Relaxed structures from a DFT study of interstitial H near the interface of SiO2 on 4H-SiC(1-100)

They can include metastable forms and reference structures, such as a clean host or a free molecule. Learned potentials proposed many of the starting structures, and made any amorphous part.

A periodic cell (C80H5O69Si112, net moment 1 μB), relaxed in HSE06:
266
Lattice="12.3112 0 0 0 10.0772 0 -0.1149 0.7693 25.09" pbc="T T T"
Si 7.643 5.175 0.192
Si 4.548 5.285 0.184
C 7.785 7.079 0.211
C 4.629 7.198 0.167
H 3.058 10.03 0.186
Si 1.499 5.298 0.326
C 1.512 7.188 0.253
Si 10.767 5.149 0.365
C 10.763 7.041 0.379
Si 3.048 2.789 1.125
C 9.17 4.545 1.139
C 6.096 4.581 1.059
Si 3.079 7.764 1.143
Si 6.188 7.775 1.067
Si 0.005 2.652 1.171
Si 6.117 2.696 1.15
Si 9.205 2.7 1.242
C 0.009 4.538 1.184
C 3.055 4.681 1.192
Si 9.235 7.759 1.213
Si 12.301 7.762 1.196
C 3.065 9.632 1.209
C 12.255 9.641 1.209
C 6.189 9.658 1.175
C 9.213 9.655 1.198
Si 4.614 0.205 2.032
C 1.552 2.089 2.035
C 4.57 2.104 2.009
Si 1.521 0.196 2.051
Si 7.685 0.192 2.103
Si 10.744 0.188 2.109
C 7.652 2.088 2.079
C 10.765 2.082 2.082
Si 6.13 5.218 2.881
Si 9.199 5.212 2.925
C 3.075 7.138 2.927
C 6.17 7.117 2.861
Si -0.009 5.201 2.956
Si 3.065 5.251 2.956
C -0.005 7.101 2.951
C 9.228 7.108 2.96
Si 1.536 2.706 3.818
Si 4.589 2.709 3.802
Si 7.668 2.705 3.837
Si 10.764 2.702 3.841
C 1.531 4.595 3.847
C 4.606 4.6 3.81
C 7.662 4.593 3.808
C 10.747 4.59 3.823
Si 1.533 7.746 3.829
Si 7.683 7.734 3.82
Si 10.768 7.73 3.844
Si 4.624 7.752 3.788
C 1.521 9.634 3.826
C 4.615 9.64 3.809
C 7.687 9.623 3.855
C 10.757 9.619 3.861
Si -0.008 0.182 4.725
Si 3.067 0.183 4.701
Si 6.141 0.186 4.713
Si 9.223 0.179 4.736
C -0.004 2.079 4.711
C 3.064 2.079 4.702
C 6.126 2.079 4.696
C 9.219 2.076 4.712
Si 1.522 5.223 5.621
Si 4.606 5.225 5.587
Si 7.676 5.222 5.591
Si 10.755 5.22 5.602
C 1.529 7.116 5.609
C 4.616 7.121 5.573
C 7.684 7.114 5.594
C 10.765 7.111 5.614
Si -0.01 2.701 6.484
Si 3.06 2.702 6.473
Si 6.134 2.7 6.466
Si 9.227 2.7 6.481
C -0.026 4.59 6.504
C 3.069 4.592 6.494
C 6.136 4.588 6.469
C 9.221 4.589 6.484
Si -0.012 7.735 6.504
Si 3.076 7.738 6.48
Si 6.149 7.742 6.474
Si 9.225 7.737 6.491
C -0.009 9.624 6.497
C 3.064 9.626 6.476
C 6.145 9.63 6.481
C 9.23 9.625 6.501
C 4.595 2.075 7.34
C 7.681 2.074 7.337
C 1.523 2.074 7.365
C 10.77 2.078 7.371
Si 1.528 10.257 7.375
Si 4.601 10.258 7.354
Si 7.688 10.258 7.364
Si 10.771 10.255 7.387
Si 6.137 5.218 8.237
C 6.156 7.111 8.241
Si -0.035 5.215 8.291
Si 3.066 5.218 8.278
Si 9.225 5.219 8.266
C -0.019 7.107 8.287
C 3.077 7.112 8.262
C 9.227 7.111 8.265
Si 1.515 2.687 9.14
Si 4.59 2.701 9.102
Si 7.689 2.697 9.1
Si 10.772 2.7 9.149
C 7.675 4.587 9.101
Si 1.533 7.734 9.148
Si 4.632 7.732 9.134
Si 7.689 7.74 9.141
C 4.606 9.618 9.117
C 7.695 9.625 9.132
C 1.507 4.578 9.151
C 4.617 4.589 9.163
C 10.736 4.591 9.224
Si 10.749 7.727 9.181
C 1.524 9.621 9.153
C 10.777 9.614 9.16
C 6.134 2.075 9.929
C 3.059 2.054 9.99
C 9.232 2.056 9.969
Si 3.076 10.234 10.017
Si 6.145 10.265 9.977
Si 9.239 10.251 10.024
C -0.009 2.077 10.062
Si -0.009 10.25 10.067
Si 7.659 5.228 10.85
Si 1.502 5.219 10.917
C 1.538 7.112 10.921
C 4.668 7.109 10.914
C 7.692 7.122 10.919
Si 4.647 5.219 10.961
C 10.729 7.114 10.99
Si 10.722 5.228 11.052
Si 3.05 2.703 11.738
Si 6.134 2.684 11.678
Si 9.241 2.654 11.742
C 6.142 9.656 11.728
C 9.099 4.518 11.818
C 3.05 4.584 11.751
C 6.209 4.577 11.844
Si -0.01 7.728 11.8
Si 3.123 7.695 11.768
Si 6.178 7.799 11.8
C 3.092 9.575 11.8
C 9.257 9.638 11.804
Si -0.023 2.715 11.855
C -0.022 4.616 11.928
Si 9.191 7.779 11.855
C -0.006 9.591 11.867
C 7.673 1.982 12.377
C 4.59 2.095 12.569
Si 4.627 10.282 12.646
Si 7.68 10.269 12.599
C 1.54 2.036 12.661
C 10.747 2.054 12.668
Si 1.567 10.217 12.659
Si 10.773 10.262 12.76
O 8.639 4.688 13.209
O 3.289 6.932 13.219
O -0.015 7.064 13.298
Si 3.045 5.329 13.439
O 6.371 7.535 13.429
O 8.954 7.483 13.478
Si 7.025 4.551 13.581
Si 0.148 5.468 13.619
H 10.691 2.459 13.686
O 1.569 2.54 14.016
Si 4.804 2.975 14.143
O 7.654 9.702 14.129
H 4.669 9.839 14.054
O 4.205 4.516 14.233
O 1.635 5.23 14.208
O 1.729 9.823 14.232
O 6.43 3.16 14.265
Si 7.662 8.074 14.314
O 10.819 9.816 14.338
H 1.876 1.841 14.603
O 11.427 5.09 14.799
O 6.818 5.479 14.887
O 4.143 2.207 15.393
O 2.815 7.845 15.726
Si 1.761 9.074 15.664
O 7.682 7.889 15.926
Si 11.195 9.459 15.874
O 0.247 8.575 15.951
Si 11.299 4.731 16.367
Si 6.135 5.337 16.358
O 10.969 3.154 16.492
O 5.1 6.574 16.463
O 9.981 8.743 16.626
O 11.54 0.691 16.732
O 2.264 10.19 16.742
Si 4.14 2.985 16.825
O 5.425 3.944 16.798
Si 4.002 7.673 16.825
O 2.902 3.993 17.028
O 10.057 5.511 17.021
O 4.624 9.179 17.067
O 0.382 5.005 17.182
Si 8.526 8.415 17.24
O 7.355 5.327 17.375
Si 11.698 2.086 17.456
O 0.935 2.501 17.658
Si 3.582 10.286 17.699
Si 1.505 4.01 17.819
O 4.13 1.728 17.855
Si 8.785 5.595 18.018
O 7.798 9.696 17.974
O 3.264 7.259 18.208
O 8.693 7.205 18.34
O 11.079 2.14 18.935
O 8.929 4.421 19.147
O 3.223 9.739 19.183
O 1.83 4.365 19.358
Si 8.032 10.261 19.51
Si 3.35 8.157 19.554
O 9.599 9.848 19.655
O 7.903 1.846 19.777
O 4.821 7.884 20.151
Si 8.576 3.307 20.306
O 11.708 8.225 20.369
Si 11.3 2.209 20.536
O 2.092 7.751 20.453
O 7.027 9.376 20.483
Si 10.682 9.431 20.774
Si 1.234 4.39 20.861
O 0.21 3.149 21.005
O 0.453 5.807 21.026
O 11.54 0.701 21.081
O 9.922 2.85 21.081
Si 0.64 7.417 21.065
Si 6.121 8.13 21.074
O 6.934 6.729 21.239
O 7.789 4.236 21.416
O 2.454 4.182 21.941
O 9.694 9.011 21.973
Si 7.8 5.694 22.158
O 9.242 6.464 22.347
O 5.507 8.379 22.541
O 0.649 7.919 22.587
Si 9.39 7.916 23.084
O 2.955 8.989 23.142
Si 2.758 4.526 23.496
Si 4.492 8.948 23.635
O 7.325 5.499 23.71
Si 1.427 8.806 23.667
O 0.784 10.314 23.707
O 4.107 5.434 23.764
O 4.982 10.511 23.764
O 7.666 0.907 23.882
O 10.51 0.876 23.918
O 1.472 5.431 23.917
O 8.021 8.254 23.932
H 10.699 5.509 24.043
O 10.665 8.122 24.066
Si 11.998 1.043 24.586
Si 6.192 1.126 24.576
Si 9.087 1.212 24.625
O 2.875 3.277 24.567
O -0.076 2.659 24.783
O 5.982 2.733 24.762
O 9.098 2.831 24.833

A periodic cell (C160H9O138Si224, net moment 1 μB), relaxed in HSE06:
531
Lattice="12.3112 10.0772 0 -12.3112 10.0772 0 -0.1149 0.7693 25.09" pbc="T T T"
Si -4.681 5.17 0.195
Si 4.533 5.28 0.187
C -4.54 7.075 0.211
C 7.77 7.073 0.212
C -7.697 7.194 0.167
C 4.614 7.193 0.168
H -9.268 10.029 0.19
H 3.043 10.026 0.186
Si -4.683 15.246 0.197
Si 4.533 15.358 0.184
Si 1.485 5.294 0.33
C 1.497 7.184 0.257
Si 1.484 15.371 0.326
C 1.497 17.261 0.251
Si -1.557 5.146 0.368
C -1.564 7.038 0.381
Si -1.559 15.222 0.369
C -1.563 17.114 0.379
Si 3.033 2.785 1.133
C -3.155 4.541 1.141
Si -9.247 7.762 1.142
Si -6.138 7.771 1.068
Si 3.064 7.761 1.143
Si 6.173 7.77 1.066
Si 6.103 12.769 1.149
Si 3.033 12.863 1.126
C -3.156 14.618 1.143
C -6.231 14.654 1.064
C 6.081 14.655 1.059
Si -0.01 2.648 1.174
Si -3.119 2.696 1.242
C -0.005 4.535 1.188
C 3.041 4.678 1.197
Si -3.091 7.756 1.214
Si -0.025 7.759 1.198
Si 9.221 7.756 1.213
C -9.261 9.629 1.212
C -0.071 9.638 1.21
C 3.051 9.629 1.209
C -6.137 9.655 1.178
C -3.114 9.652 1.199
C 6.175 9.654 1.175
C 9.199 9.652 1.198
Si -0.011 12.726 1.171
Si -6.209 12.769 1.155
Si -3.122 12.773 1.244
C -0.006 14.612 1.187
C 3.04 14.756 1.193
Si -0.025 17.836 1.195
C -0.07 19.714 1.211
C 1.536 2.086 2.042
Si -7.712 10.279 2.036
Si 4.6 10.28 2.031
C -7.756 12.178 2.015
C 1.537 12.164 2.036
C 4.556 12.179 2.008
C -1.561 2.079 2.085
Si -10.805 10.27 2.055
Si -4.641 10.266 2.106
Si -1.582 10.262 2.11
Si 1.507 10.27 2.051
Si 7.671 10.266 2.102
Si 10.73 10.262 2.11
C -4.674 12.162 2.083
C -1.562 12.157 2.082
C 7.639 12.162 2.076
Si -6.195 5.216 2.881
Si -3.126 5.21 2.925
Si 6.116 5.215 2.884
C -6.157 7.115 2.863
C 3.06 7.136 2.928
C 6.155 7.114 2.862
Si -3.127 15.287 2.927
C 3.059 17.214 2.928
Si -0.023 5.198 2.958
Si 3.051 5.249 2.959
C -3.098 7.106 2.961
C -0.02 7.099 2.953
Si -0.024 15.276 2.958
Si 3.05 15.327 2.956
C -3.097 17.182 2.96
C -0.02 17.176 2.952
Si -1.563 2.701 3.844
Si 1.519 2.704 3.824
C -4.663 4.592 3.807
C -1.578 4.588 3.823
C 1.517 4.593 3.849
C 4.591 4.598 3.813
Si -4.643 7.733 3.821
Si -1.558 7.729 3.845
Si 1.519 7.744 3.83
Si 4.61 7.75 3.789
Si 7.669 7.732 3.819
Si -7.702 7.75 3.791
C -10.805 9.632 3.831
C -7.711 9.639 3.814
C 1.506 9.632 3.826
C 4.601 9.639 3.809
Si -7.737 12.785 3.807
Si -4.657 12.781 3.841
Si -1.564 12.778 3.84
Si 1.52 12.782 3.817
Si 4.575 12.785 3.8
Si 7.656 12.781 3.833
C -4.663 14.669 3.811
C -1.579 14.666 3.824
C 1.516 14.672 3.848
C 4.59 14.676 3.809
Si -1.558 17.806 3.845
Si 1.518 17.822 3.832
C -4.639 9.622 3.858
C -1.57 9.618 3.862
C 7.673 9.62 3.854
C 10.742 9.618 3.863
Si -0.025 0.181 4.729
C -0.022 2.078 4.718
Si -9.259 10.259 4.706
Si -6.184 10.262 4.717
Si -3.102 10.256 4.74
Si -0.024 10.258 4.724
Si 3.053 10.259 4.7
Si 6.128 10.262 4.71
Si 9.208 10.256 4.737
C -9.263 12.154 4.707
C -6.199 12.155 4.701
C -3.105 12.153 4.718
C -0.022 12.156 4.708
C 3.049 12.155 4.699
C 6.116 12.155 4.69
C 9.203 12.153 4.717
Si -4.65 5.223 5.589
Si -1.57 5.22 5.601
Si 1.509 5.222 5.621
Si 4.592 5.223 5.589
C -7.71 7.121 5.576
C -4.641 7.115 5.596
C -1.561 7.11 5.615
C 1.515 7.116 5.61
C 4.601 7.12 5.574
C 7.67 7.113 5.593
Si -4.65 15.298 5.593
Si -1.572 15.299 5.602
Si 1.507 15.301 5.622
Si 4.591 15.302 5.585
C -1.561 17.189 5.615
C 1.514 17.195 5.613
Si -0.029 2.701 6.492
C -3.105 4.59 6.482
C -0.039 4.59 6.501
C 3.055 4.592 6.496
Si -6.176 7.743 6.477
Si -3.1 7.738 6.494
Si -0.027 7.736 6.504
Si 3.061 7.737 6.48
Si 6.135 7.74 6.473
C -9.263 9.627 6.482
C -6.18 9.63 6.486
C -3.094 9.627 6.506
C -0.024 9.624 6.495
C 3.05 9.626 6.476
C 6.133 9.628 6.479
C 9.214 9.626 6.503
Si -9.268 12.778 6.478
Si -6.191 12.776 6.47
Si -3.097 12.778 6.488
Si -0.028 12.78 6.478
Si 3.046 12.779 6.468
Si 6.125 12.778 6.456
Si 9.209 12.778 6.487
C -6.189 14.664 6.471
C -3.104 14.667 6.487
C -0.042 14.67 6.503
C 3.055 14.67 6.495
C 6.122 14.666 6.464
Si -3.102 17.815 6.491
Si -0.029 17.815 6.507
Si 3.061 17.816 6.485
C -0.027 19.703 6.502
Si 4.59 10.256 7.349
C -7.731 12.152 7.346
C -4.643 12.152 7.343
C 4.59 12.151 7.32
C 7.664 12.152 7.346
C -1.565 2.08 7.385
C 1.505 2.075 7.37
Si -10.8 10.258 7.38
Si -7.724 10.258 7.36
Si -4.636 10.259 7.37
Si -1.553 10.259 7.391
Si 1.511 10.256 7.371
Si 7.672 10.259 7.366
Si 10.751 10.259 7.393
C -1.551 12.159 7.382
C 1.501 12.152 7.351
C -6.167 7.113 8.245
C 6.143 7.111 8.24
Si -6.188 15.295 8.239
Si 6.122 15.298 8.232
Si -3.1 5.222 8.262
Si -0.046 5.215 8.284
Si 3.053 5.217 8.28
C -3.097 7.114 8.268
C -0.033 7.108 8.285
C 3.063 7.112 8.263
Si -3.102 15.299 8.267
Si -0.053 15.299 8.289
Si 3.054 15.297 8.28
C -3.101 17.191 8.265
C -0.038 17.191 8.291
C 3.062 17.191 8.27
Si 1.496 2.689 9.145
C -4.654 4.588 9.089
Si -7.69 7.731 9.142
Si -4.633 7.741 9.149
Si 1.517 7.733 9.148
Si 4.62 7.729 9.133
Si 7.673 7.744 9.142
C -7.718 9.617 9.124
C -4.627 9.626 9.14
C 1.506 9.621 9.149
C 4.596 9.613 9.112
C 7.679 9.628 9.135
Si -7.736 12.778 9.107
Si -4.634 12.777 9.106
Si 1.492 12.768 9.119
Si 4.594 12.778 9.07
Si 7.662 12.779 9.112
C -4.651 14.667 9.105
C 1.488 14.659 9.147
Si -1.568 2.703 9.167
C -1.583 4.594 9.209
C 1.493 4.579 9.151
C 4.604 4.59 9.165
Si -1.573 7.734 9.183
C -10.806 9.626 9.158
C -1.543 9.623 9.165
C 10.753 9.625 9.17
Si -1.543 12.783 9.166
C -1.59 14.676 9.225
C 4.608 14.666 9.162
Si -1.584 17.814 9.182
Si 1.515 17.816 9.152
C -6.19 12.149 9.933
C 3.056 12.119 9.901
C 6.108 12.146 9.945
Si -9.251 10.234 10.02
Si 3.062 10.222 10.001
Si -6.179 10.261 9.987
Si -3.081 10.258 10.029
Si 6.128 10.265 9.977
Si 9.213 10.264 10.037
C -9.27 12.131 9.994
C -3.088 12.14 9.975
C 9.19 12.147 10.009
C -0.032 2.083 10.071
Si -0.017 10.258 10.078
C -0.006 12.164 10.096
Si -0.029 20.335 10.072
Si -4.661 5.222 10.835
Si 1.49 5.22 10.918
C -7.65 7.103 10.924
C -4.627 7.118 10.929
C 1.525 7.113 10.921
C 4.659 7.115 10.915
C 7.674 7.134 10.923
Si -4.668 15.313 10.852
Si 1.478 15.306 10.912
C 1.517 17.198 10.929
Si -1.584 5.238 11.02
Si 4.636 5.223 10.963
C -1.587 7.126 10.99
Si -1.614 15.319 11.048
Si 4.645 15.289 10.971
C -1.612 17.211 10.991
Si 3.037 12.772 11.597
C -6.18 9.645 11.741
C 6.135 9.686 11.739
Si -3.075 12.739 11.747
Si 6.066 12.747 11.698
Si -9.277 12.781 11.742
Si -6.188 12.764 11.679
C 3.03 14.659 11.732
C -3.191 4.552 11.776
C 3.039 4.585 11.751
Si -0.016 7.74 11.806
Si 3.109 7.694 11.765
Si -6.136 7.784 11.82
Si 6.165 7.817 11.805
C -9.233 9.573 11.8
C 3.075 9.566 11.784
C -3.062 9.651 11.808
C 9.216 9.681 11.827
Si 9.2 12.752 11.78
C -3.227 14.603 11.818
C 6.207 14.619 11.844
C -6.115 14.657 11.844
Si -0.04 17.822 11.799
Si 3.11 17.77 11.77
Si -0.043 2.72 11.865
C -0.033 4.621 11.924
Si -3.124 7.789 11.862
C -0.009 9.608 11.876
Si -0.006 12.819 11.909
C -0.049 14.716 11.927
Si -3.149 17.885 11.862
C -0.03 19.681 11.87
C -4.646 12.066 12.376
Si -7.698 10.28 12.65
Si -4.642 10.278 12.602
Si 4.592 10.279 12.635
C 1.617 12.127 12.636
C -7.733 12.17 12.567
C 4.513 12.167 12.577
C 7.597 12.19 12.624
C 1.523 2.033 12.672
C -1.588 2.071 12.689
Si -10.76 10.212 12.663
Si 1.572 10.223 12.678
Si 7.646 10.323 12.656
C -1.566 12.145 12.685
Si -1.544 10.272 12.771
Si 10.753 10.28 12.775
O -3.618 4.929 13.129
O 3.279 6.932 13.217
O -3.686 14.774 13.209
O 3.275 16.996 13.221
O -0.029 7.067 13.3
O -0.076 17.169 13.302
Si 3.034 5.33 13.439
O 6.353 7.544 13.432
Si 2.982 15.406 13.435
O -5.921 7.496 13.451
O -3.337 7.552 13.496
Si 7.152 14.515 13.506
O -3.377 17.576 13.482
Si 0.134 5.472 13.618
Si -5.301 14.629 13.579
Si 0.079 15.575 13.611
H -1.625 2.474 13.709
H -1.654 12.537 13.706
O 2.121 12.605 13.916
O 7.309 12.904 13.862
O 1.548 2.529 14.03
H 4.637 9.831 14.041
O -4.69 9.726 14.14
H -7.662 9.836 14.057
Si 3.76 12.855 14.108
Si -7.52 13.05 14.141
O 4.189 4.511 14.235
O 1.622 5.227 14.202
O 7.626 9.705 14.163
O -10.588 9.779 14.223
O 1.725 9.754 14.22
O 1.561 15.322 14.186
Si -4.648 8.101 14.315
Si 7.64 8.076 14.325
O 10.812 9.818 14.348
O -5.893 13.235 14.259
O 4 14.48 14.304
O -1.498 9.832 14.351
H -10.412 11.922 14.61
O -5.677 5.114 14.844
O -0.886 5.087 14.806
O -0.932 15.168 14.8
O -5.511 15.553 14.886
O -8.181 12.269 15.382
O 4.18 12.181 15.488
O 2.792 7.804 15.745
Si 1.749 9.048 15.667
O 2.797 17.858 15.727
Si 1.761 19.105 15.655
O -4.657 7.855 15.914
O 7.668 7.869 15.932
Si -1.135 9.438 15.882
Si -1.121 19.518 15.88
O 0.229 8.558 15.955
O 0.241 18.628 15.951
Si -0.986 4.71 16.372
O -7.232 6.456 16.426
Si -1.009 14.781 16.367
Si 6.094 15.268 16.36
Si -6.179 15.384 16.362
O -1.316 3.131 16.482
O 5.08 6.526 16.483
O -1.327 13.199 16.468
O -2.359 8.704 16.605
O -2.34 18.799 16.624
O -10.019 10.145 16.718
Si -8.308 7.581 16.805
Si 3.973 7.617 16.846
O 2.248 10.142 16.767
O -0.815 10.729 16.778
O 11.541 10.739 16.752
Si -8.149 13.011 16.832
O -6.866 13.974 16.792
Si 4.161 12.966 16.905
O -7.673 9.085 17.037
O 5.448 13.911 16.953
O 2.932 3.939 17.079
O -2.211 5.487 17.061
O 4.6 9.115 17.111
O 2.914 13.983 17.057
O -2.236 15.551 17.059
O 0.418 4.972 17.172
O -4.908 5.295 17.248
Si -3.81 8.379 17.232
Si 8.516 8.394 17.243
O 0.405 15.037 17.152
O -4.947 15.377 17.364
Si -0.607 2.063 17.461
Si -0.633 12.136 17.468
O 0.943 2.466 17.677
Si -8.697 10.214 17.668
Si 3.551 10.219 17.739
O 0.914 12.536 17.699
Si 1.519 3.973 17.839
O -8.128 11.726 17.828
Si 1.506 14.037 17.826
O 4.123 11.721 17.944
Si -3.53 5.558 17.993
O -4.529 9.664 17.968
O 7.784 9.672 17.974
Si -3.528 15.646 18.029
O 3.236 7.184 18.225
O 3.282 17.259 18.202
O -3.652 7.165 18.327
O -3.623 17.258 18.341
O -1.242 2.132 18.933
O -1.279 12.228 18.937
O -3.439 4.39 19.131
O -9.07 9.677 19.151
O 3.169 9.661 19.213
O -3.403 14.477 19.164
O 1.809 4.345 19.38
O 1.813 14.427 19.361
Si -8.961 8.098 19.538
Si -4.293 10.232 19.505
Si 8.01 10.236 19.511
Si 3.324 8.082 19.571
O -2.726 9.814 19.646
O 9.579 9.828 19.654
O -4.42 11.895 19.779
O 7.877 11.896 19.784
O -7.499 7.832 20.156
O 4.805 7.829 20.154
Si -3.753 13.358 20.318
Si 8.549 13.36 20.304
O -0.614 8.198 20.374
O 2.078 17.796 20.43
O -0.618 18.283 20.363
Si -1.03 2.189 20.536
O 2.082 7.664 20.484
O -5.301 9.35 20.476
O 7.004 9.347 20.479
Si -1.034 12.272 20.536
Si -1.64 9.409 20.768
Si -1.647 19.486 20.77
Si 1.209 4.364 20.879
Si 1.215 14.45 20.862
O 0.193 3.116 21.021
O 0.189 13.21 21.006
O 0.434 15.868 21.031
O -2.409 2.833 21.072
O 0.407 5.77 21.055
Si 0.615 7.378 21.084
Si -6.203 8.105 21.076
Si 6.101 8.1 21.074
O -0.783 10.758 21.063
O 11.52 10.756 21.077
O -2.41 12.901 21.1
Si 0.628 17.477 21.058
O -5.386 6.709 21.248
O 6.921 6.705 21.247
O -4.54 14.286 21.43
O 7.779 14.294 21.423
O 2.434 14.246 21.944
O 2.434 4.163 21.954
O -2.628 8.999 21.97
O 9.678 8.989 21.968
Si -4.518 5.676 22.164
Si -4.525 15.748 22.166
O -3.079 6.451 22.354
O -3.083 16.519 22.356
O -6.819 8.371 22.538
O 5.487 8.364 22.538
O 0.627 7.905 22.596
O 0.645 17.992 22.575
Si -2.936 7.907 23.085
O -9.369 8.985 23.142
O 2.937 8.981 23.143
Si -2.936 17.975 23.085
Si 2.743 4.516 23.504
Si 2.741 14.596 23.497
Si -7.832 8.943 23.633
Si 4.476 8.939 23.633
O -4.996 5.485 23.716
Si 1.409 8.798 23.668
O -11.542 10.308 23.707
O 0.766 10.307 23.707
O -5.002 15.561 23.719
Si 1.413 18.878 23.663
O 4.092 5.424 23.769
O -7.342 10.505 23.764
O 4.97 10.501 23.761
O 4.09 15.506 23.764
O 1.46 5.426 23.923
O -4.306 8.247 23.931
O 8.007 8.244 23.931
O -1.817 10.95 23.918
O 10.497 10.947 23.918
O -4.661 10.98 23.884
O 7.653 10.979 23.883
O 1.457 15.503 23.918
H -1.622 5.504 24.046
H -1.626 15.576 24.047
O -1.663 8.12 24.069
O -1.66 18.189 24.064
Si -0.326 1.039 24.587
O 2.86 3.269 24.577
Si -0.328 11.116 24.586
Si -6.134 11.199 24.578
Si 6.178 11.197 24.574
Si -3.24 11.286 24.626
Si 9.074 11.284 24.625
O 2.86 13.349 24.569
O -0.09 2.654 24.787
O -0.091 12.732 24.784
O -6.346 12.806 24.767
O 5.966 12.804 24.762
O -3.23 12.905 24.835
O 9.087 12.904 24.832
